Computed values

| crystal | functional | remark | Co–V pair migration energy along [1$\bar{1}$0] (Cu sites) [eV] | Co–V pair migration energy along [11$\bar{3}$] (Cu sites) [eV] | diffusion barrier of the Co interstitial or interstitialcy along [1$\bar{1}$0] [eV] | diffusion barrier of the Co interstitial or interstitialcy along [11$\bar{3}$] [eV] |
|---|---|---|---|---|---|---|
| boundary diffusion of Co in fcc Cu along the Σ11 (332)[1$\bar{1}$0] symmetric tilt boundary | DFT-r2SCAN | this method missed its lab check | 0.76 | 0.99 | 0.60 | 1.41 |